Calculated properties

| formula | space group | case | functional | remark | mean electron effective mass [m_e] |
|---|---|---|---|---|---|
| Sb3AsSe3 | No. 160 | uniaxially strained by +2.4% along [1-100], zero transverse strain | DFT-LDA | doubtful | 1.61 |
| MgCdSnGeO6 | No. 146 | - | vdW-DF-cx | - | 0.21 |
| Sr2SnTiO6 | No. 25 | - | r2SCAN meta-GGA | doubtful | 1.08 |
| Ca2Mg2OF6 | No. 59 | biaxially strained by +2% in the (001) plane | PBE+D3(BJ) | - | 0.50 |